{"compound": "CdI2-type magnesium chloride", "system": "neutral vacancy on the Mg sublattice, Mg-rich environment, 27 atoms per supercell", "method": "MACE-MPA-0+D3(BJ) (machine-learned potential)", "formation energy [eV]": 7.28}
{"compound": "triclinic Ti2AlN3", "space_group": "P-1", "system": "neutral vacancy on the Al sublattice, pure-element reservoirs, 36-atom supercell", "method": "r²SCAN", "formation energy [eV]": 0.60}
{"compound": "cubic perovskite barium zirconate", "system": "neutral vacancy on the O sublattice, pure-element reservoirs, 40-atom supercell", "method": "GGA-PBE", "formation energy [eV]": 6.50}
{"compound": "trigonal Hg3Zn2CdS3Se3", "space_group": "P31m", "system": "neutral vacancy on the S sublattice (next to 1 Cd and 3 Hg), pure-element reservoirs, 36-atom supercell", "method": "MACE-MPA-0+D3(BJ) (machine-learned potential)", "formation energy [eV]": 1.64}
{"compound": "luzonite-type In3GaAs4", "space_group": "P-43m", "system": "neutral Ga-on-As antisite, 32-atom cell, from the pure elements", "method": "LDA", "formation energy [eV]": 1.84}
{"compound": "orthorhombic In2GaP3", "space_group": "Imm2", "system": "neutral antisite In on the Ga sublattice, pure-element reservoirs, 30-atom supercell", "method": "optB88-vdW", "remark": "doubtful: it includes the strain energy of another functional's geometry", "formation energy [eV]": 0.60}
{"compound": "tetragonal Zr2CO", "space_group": "P4/mmm", "system": "neutral vacancy on the Zr sublattice (next to 4 C and 2 O), pure-element reservoirs, 32-atom supercell", "method": "MACE-MPA-0 (machine-learned potential)", "formation energy [eV]": 3.67}
{"compound": "BAlSb2", "space_group": "R3m", "system": "neutral Cu interstitial, 28-atom cell, from the pure elements", "method": "GGA-PBEsol", "remark": "doubtful: it includes the strain energy of another functional's geometry", "formation energy [eV]": 1.13}
{"compound": "monoclinic Ge5STe4", "space_group": "Cm", "system": "neutral vacancy on the Te sublattice (site 3 of 4), pure-element reservoirs, 30-atom supercell", "method": "rev-vdW-DF2", "remark": "doubtful: it includes the strain energy of another functional's geometry", "formation energy [eV]": 2.48}
{"compound": "orthorhombic ScIn2AlN4", "space_group": "Cmmm", "system": "neutral antisite In on the Al sublattice, pure-element reservoirs, 32-atom supercell", "method": "GGA-PBEsol", "formation energy [eV]": 2.35}
{"compound": "rhombohedral Ga3Ge2", "space_group": "R-3m", "system": "neutral vacancy on the Ga sublattice (next to 6 Ga and 6 Ge), Ga-rich environment, 35 atoms per supercell", "method": "r²SCAN", "remark": "doubtful: it includes the strain energy of another functional's geometry", "formation energy [eV]": -0.19}
{"compound": "trigonal tantalum disilicide", "space_group": "P3212", "system": "neutral vacancy on the Ta sublattice, Si-rich environment, 27 atoms per supercell", "method": "PET-OMat-S (machine-learned potential)", "formation energy [eV]": 2.28}